[r²SCAN+U] B4LaMo3O12 in R32, No. 155, temp. 300 K: wavenumber below which vibrational modes carry 50% of the heat current = 72 cm^-1, wavenumber below which vibrational modes carry 90% of the heat current = 190 cm^-1
[r2SCAN] GeO9Rb2Si3 in P63/m, No. 176, temp. 600 K: wavenumber below which vibrational modes carry 50% of the heat current = 66 cm^-1, wavenumber below which vibrational modes carry 90% of the heat current = 368 cm^-1
[r²SCAN+rVV10] VOF3 (vanadium oxytrifluoride) in Pc, No. 7, temp. 300 K: wavenumber below which vibrational modes carry 50% of the heat current = 63 cm^-1, wavenumber below which vibrational modes carry 90% of the heat current = 380 cm^-1
[r²SCAN+rVV10] RbSc5Te8 in C2/m, No. 12, temp. 600 K: wavenumber below which vibrational modes carry 50% of the heat current = 39 cm^-1, wavenumber below which vibrational modes carry 90% of the heat current = 174 cm^-1
[r²SCAN+rVV10] Cd3SeTe2 in Cc, No. 9, temp. 300 K: wavenumber below which vibrational modes carry 50% of the heat current = 20 cm^-1, wavenumber below which vibrational modes carry 90% of the heat current = 55 cm^-1
[r2SCAN] INaNiO6 in P312, No. 149, temp. 600 K: wavenumber below which vibrational modes carry 50% of the heat current = 92 cm^-1, wavenumber below which vibrational modes carry 90% of the heat current = 217 cm^-1
[r2SCAN] AlCa2CuO5 in Ima2, No. 46, temp. 300 K: wavenumber below which vibrational modes carry 50% of the heat current = 77 cm^-1, wavenumber below which vibrational modes carry 90% of the heat current = 300 cm^-1
[r2SCAN] GaP (gallium phosphide) in P42/mnm, No. 136, temp. 600 K: wavenumber below which vibrational modes carry 50% of the heat current = 57 cm^-1, wavenumber below which vibrational modes carry 90% of the heat current = 123 cm^-1
[r²SCAN+rVV10] Al2O12Si4 in P-1, No. 2, temp. 300 K: wavenumber below which vibrational modes carry 50% of the heat current = 110 cm^-1, wavenumber below which vibrational modes carry 90% of the heat current = 277 cm^-1
[r²SCAN+rVV10] CeRb2S6Sc2 in C2/m, No. 12, temp. 600 K: wavenumber below which vibrational modes carry 50% of the heat current = 46 cm^-1, wavenumber below which vibrational modes carry 90% of the heat current = 170 cm^-1
[r²SCAN+U] monoclinic lutetium nickelate, temp. 300 K: wavenumber below which vibrational modes carry 50% of the heat current = 61 cm^-1, wavenumber below which vibrational modes carry 90% of the heat current = 226 cm^-1
[r2SCAN] Ca3F3S in R-3, No. 148, temp. 300 K: wavenumber below which vibrational modes carry 50% of the heat current = 76 cm^-1, wavenumber below which vibrational modes carry 90% of the heat current = 174 cm^-1
[r²SCAN+rVV10] 2H-SnS2 in P-3m1, at 300 K: wavenumber below which vibrational modes carry 50% of the heat current = 55 cm^-1, wavenumber below which vibrational modes carry 90% of the heat current = 134 cm^-1
[r²SCAN+rVV10] P2S3 (diphosphorus trisulfide) in Pmn21, No. 31, temp. 300 K: wavenumber below which vibrational modes carry 50% of the heat current = 71 cm^-1, wavenumber below which vibrational modes carry 90% of the heat current = 195 cm^-1
[r²SCAN+U] Sr2YFeO5 in Cmc21, at 600 K: wavenumber below which vibrational modes carry 50% of the heat current = 64 cm^-1, wavenumber below which vibrational modes carry 90% of the heat current = 225 cm^-1
[r2SCAN] AgO6ScSi2 in C2/c, No. 15, temp. 300 K: wavenumber below which vibrational modes carry 50% of the heat current = 127 cm^-1, wavenumber below which vibrational modes carry 90% of the heat current = 463 cm^-1
[r2SCAN] Cl3O7Pr3Si2 in P21, No. 4, temp. 600 K: wavenumber below which vibrational modes carry 50% of the heat current = 43 cm^-1, wavenumber below which vibrational modes carry 90% of the heat current = 290 cm^-1
[r2SCAN] BaO6TeZr in P-31c, No. 163, temp. 600 K: wavenumber below which vibrational modes carry 50% of the heat current = 59 cm^-1, wavenumber below which vibrational modes carry 90% of the heat current = 253 cm^-1
[r2SCAN] CaMg4S5 in C2/m, No. 12, temp. 300 K: wavenumber below which vibrational modes carry 50% of the heat current = 105 cm^-1, wavenumber below which vibrational modes carry 90% of the heat current = 239 cm^-1
[r2SCAN] ordered Ga0.5Al1.5O3 in R-3, No. 148, temp. 300 K: wavenumber below which vibrational modes carry 50% of the heat current = 113 cm^-1, wavenumber below which vibrational modes carry 90% of the heat current = 299 cm^-1
[r2SCAN] Ba3O6RhSr in R-3c, No. 167, temp. 300 K: wavenumber below which vibrational modes carry 50% of the heat current = 55 cm^-1, wavenumber below which vibrational modes carry 90% of the heat current = 161 cm^-1
[r2SCAN] HfO6Si2 in C2/c, No. 15, temp. 300 K: wavenumber below which vibrational modes carry 50% of the heat current = 67 cm^-1, wavenumber below which vibrational modes carry 90% of the heat current = 246 cm^-1
[r²SCAN+rVV10] RbS8Sn4 in C2/m, No. 12, temp. 300 K: wavenumber below which vibrational modes carry 50% of the heat current = 57 cm^-1, wavenumber below which vibrational modes carry 90% of the heat current = 139 cm^-1
[r²SCAN+U] O3TiV in R-3, No. 148, temp. 600 K: wavenumber below which vibrational modes carry 50% of the heat current = 91 cm^-1, wavenumber below which vibrational modes carry 90% of the heat current = 247 cm^-1